Calculations on the erbium manganese aluminum oxide Er8MnAl7O24 [#2] with r²SCAN0 yield a volume of 10.0 Å³ per atom.